We ran r2SCAN + spin-orbit coupling on electrons in orthorhombic GeS2 (Fdd2) and found that its Seebeck coefficient at 600 K (doping 1e+18 per cm³) is -700 μV/K, its Seebeck coefficient at 600 K (doping 1e+19 per cm³) is -501 μV/K, its Seebeck coefficient at 600 K (doping 1e+20 per cm³) is -304 μV/K and its Seebeck coefficient at 600 K (doping 1e+21 per cm³) is -118 μV/K.